| formula | symmetry | method | result |
|---|---|---|---|
| Co4Al5Si | C2/m | r2SCAN | work of adhesion at the interface with Ru(0001) calculated with the r2SCAN functional 4.01 J/m²; r²SCAN-calculated excess energy per unit area of the interface with Ru(0001) 0.72 J/m²; wetting ratio with the ruthenium (0001) surface calculated using the r²SCAN meta-GGA 0.713 |
| Ti3AlC4 | #221 | r2SCAN | work of adhesion at the interface with Ru(0001) calculated with the r2SCAN functional 4.22 J/m²; wetting ratio with the ruthenium (0001) surface calculated using the r²SCAN meta-GGA 0.749 |